Computed values

Formula  System  Method  Remark  Result
hydroxylated α-cristobalite SiO2(101) with 4.9 single silanols per nm²  etch step (*O)3Si(OH) + FNO(g) → (*O)3SiF + OH(NO)(g) (FNO replacing OH), 1.63 nm² surface cell  rev-vdW-DF2//r2SCAN+rVV10  r2SCAN+rVV10 missed its lab check on barriers; a lower path may exist  reaction barrier with respect to the adsorbed reactant 0.64 eV; ΔETS (relative to the separated reactants) 0.22 eV; activation energy of the reverse reaction, measured from the adsorbed products 0.94 eV; highest overall barrier between any state and a later state, with the desorption step counted 0.64 eV
slab of Si(110) whose top-layer atoms are each capped with one F  etch step (*Si)SiF3 + HF(g) → *SiH + SiF4(g) (HF breaking the last Si-Si back bond; once the site has reacted with 2 F2), 1.25 nm² surface cell  r2SCAN+rVV10  this method missed its lab check on barriers; a higher saddle may lie on the way; a lower path may exist  reaction barrier measured from the adsorbed initial state 1.79 eV; ΔETS vs. isolated reactants 1.50 eV; maximum energy increase from any state to any later state along the reaction path, counting desorption 1.79 eV